Simulation summary

formula & space group & case & theory & remark & result & lab value \\
\hline
vanadium chromium germanide V6CrGe & Pm-3, #200 & at p = 3 GPa & PET-OMat-S (machine-learned potential) & - & volume 13 Å³ per atom & - \\
Au-Zn compound Au7Zn2 & P-31m, #162 & - & SevenNet-l3i5 (machine-learned potential) & - & volume 17 Å³ per atom & - \\
In3Ga3NP4As & P1, #1 & +1.5% (010) biaxial strain & r²SCAN+D4 & - & energy relative to the unstrained cell 4.686 meV/atom; mean in-plane stress, positive in tension 2.334 GPa & - \\
Ti-Pd compound Ti5Pd & P4/mmm, #123 & - & GGA-PBEsol & - & density of states within about 0.2 eV of the Fermi level 1.262 states/eV per atom & - \\
Zr-Ru-Mn-Al compound ZrRuMnAl & F-43m, #216 & +0.8% axial strain in the [001] direction & r²SCAN & - & net moment 0.9 μB per atom & - \\
Nb-Fe-Ni compound NbFeNi & Pma2, #28 & - & GGA-PBEsol & - & density of states within about 0.4 eV of the Fermi level 1.341 states/eV per atom; spin polarisation near the Fermi level -1.82 %; shear modulus (Hill average) 101.3 GPa; Young's modulus (Hill average) 265.0 GPa; largest spin moment on one atom 0.930 μB; Poisson's ratio (Hill average) 0.308 & - \\
W2S3Se & Cm, #8 & - & GFN1-xTB (tight binding) & doubtful: it relaxed to a cell whose proportions differ from the given one's by over 8% & hole mass (harmonic mean over directions) 0.634 m_e & - \\
Ag2CdSnSTe3 & Cc, #9 & - & N12 & - & volume 31 Å³ per atom & - \\
Sc-Ni-In compound Sc2NiIn8 & P4/mmm, #123 & - & r²SCAN & - & density of states within about 0.4 eV of the Fermi level 0.394 states/eV per atom & - \\
cadmium tin oxide CdSnO3 & R-3, #148 & at p = 10 GPa & QSGW & - & calculated band gap 4.1 eV & CdSnO3 (ilmenite, R-3) at ambient pressure: band gap 3.07 eV \\
SrCaPt6Ga4 & P6/mmm & - & SCAN & - & calculated band gap 0.0 eV & - \\
K4Au4SnPb & C2 & - & r²SCAN & - & density of states within about 0.2 eV of the Fermi level 0.258 states/eV per atom & - \\
chalcopyrite CdSiAs2 & - & -2% axial strain in the [001] direction & r²SCAN & - & calculated band gap 1.1 eV & unstrained CdSiAs2 (chalcopyrite, I-42d): band gap 1.55 eV (298 K, direct) \\
V-Mn-Ir-Co compound VMnIrCo & Pmmm, #47 & - & DFT-LDA & - & volume 12 Å³ per atom & - \\
thallium magnesium bismuth iodide TlMgBiI6 & P312, #149 & - & optB88-vdW & without LO-TO splitting & top optical phonon 217 cm⁻¹ & - \\
Cd3Sn2Se2Te3 & C2/m & -0.75% biaxial strain in the (001) plane & GGA-PBEsol & - & density of states within about 0.2 eV of the Fermi level 0.179 states/eV per atom; energy relative to the unstrained cell 0.831 meV/atom; mean in-plane stress, positive in tension -0.633 GPa & - \\
V-Nb-Ru compound V3NbRu2 & P4/mmm, #123 & - & SevenNet-l3i5 (machine-learned potential) & - & shear modulus (Hill average) 38.27 GPa; Young's modulus (Hill average) 109.1 GPa; elastic constant C11 309.0 GPa; elastic constant C12 237.8 GPa; elastic constant C13 206.0 GPa; elastic constant C33 291.7 GPa & - \\
vanadium molybdenum oxide V2MoO6 & P-31m, #162 & - & HSE & - & calculated band gap 0.0 eV & - \\
Hf-Mo-Co compound Hf5MoCo4 & P4/mmm, #123 & - & v2-sregTM & - & net moment 0.3 μB per atom & - \\
wurtz-stannite Ag2CdGeS4 & - & - & PET-MAD-S 1.6 (machine-learned potential) & - & volume 23 Å³ per atom & - \\
CsHAs2MoO9 & P21/c, #14 & - & DD-r²SCANH+SOC & - & calculated smallest direct gap 6.688 eV & - \\
Co3Ni2 & P4/mmm & +2.25% biaxial strain in the (110) plane & HSE03 & - & density of states within about 0.2 eV of the Fermi level 0.468 states/eV per atom; spin polarisation near the Fermi level -54.13 %; largest spin moment on one atom 2.136 μB & - \\
calcium platinum boride CaPt6B2 & P6/mmm, #191 & at p = 4.5 GPa & rMS-RPBEl & - & volume 16 Å³ per atom & - \\
barium gallium tantalum oxide Ba4GaTaO8 & Cmmm, #65 & - & MACE-MPA-0 (machine-learned potential) & without LO-TO splitting & top optical phonon 704 cm⁻¹ & - \\